Calculated properties

We ran PBEsol+D3(BJ)+SOC on SiSe₂ in I4/mcm and found that its harmonic mean of the directional hole effective masses is 1.855 mₑ.

When the Mg-Pd-Zn compound Mg₄Pd₃Zn in R3̄m is calculated with r2SCAN, the mass per unit volume is 6.231 g/cc, the average distance from each atom to its closest neighbor is 2.728 Å, the lattice constant a is 4.486 Å, the length of lattice vector c is 22.11 Å and the Zn-site bond length averaged over the 8 nearest neighbours is 2.778 Å.

We ran r2SCAN on MnIrPt6 in I4/mmm (+2.4% biaxial strain in the (001) plane, other dimensions held) (remark: doubtful) and found that its energy difference ΔE with respect to the unstrained lattice is 28.66 meV/atom.

When NbAu6Ag in C2/m (-2.4% uniaxial strain along [001]) is calculated with WC, the calculated electronic band gap is 0.00 eV.